DFT results

## Na2Ga2SeTe3 (C2)
LDA results
energy of formation: -0.6 eV/atom

## Li2HfBr6 (R-3)
PBEsol results
energy of formation: -1.6 eV/atom

## Y2Sc2Ge2N (I4/mmm)
HSE06 results
energy of formation: -1.3 eV/atom

## NbAlCo4 (F-43m)
r2SCAN results
energy of formation: -0.1 eV/atom

## TaNbWSi6 (Fmm2)
r2SCAN results
energy of formation: -0.4 eV/atom

## Sn2Ge2Se3Te (Pm)
LDA results
remark: doubtful: it includes the strain energy of another functional's geometry
energy of formation: -0.2 eV/atom

## BaAg2Sn3 (P6/mmm)
BLYP results
energy of formation: -0.2 eV/atom

## MoGaSb (I4mm)
PBEsol results
energy of formation: -0.1 eV/atom

## Y2In2Se (R-3m)
HSE06 results
remark: doubtful: it includes the strain energy of another functional's geometry
energy of formation: -1.0 eV/atom

## MgZn3STe3 (Pm)
LAK results
remark: doubtful: it includes the strain energy of another functional's geometry
energy of formation: -0.8 eV/atom

## Hf3C2P (P-3m1)
LDA results
energy of formation: -1.1 eV/atom

## TaAu4 (C2/m)
vdW-DF-C09 results
remark: doubtful: it includes the strain energy of another functional's geometry
energy of formation: 0.0 eV/atom

## TlGeSbCl6 (P312)
HSE06 results
energy of formation: -0.9 eV/atom

## MoSn2 (I4/mcm)
rSCAN results
energy of formation: 0.1 eV/atom

## TbSBr (Pmmn)
rVV10 results
remark: not the ground state
energy of formation: -2.2 eV/atom

## Lu2PtPd (Fm-3m)
r2SCAN results
energy of formation: -1.2 eV/atom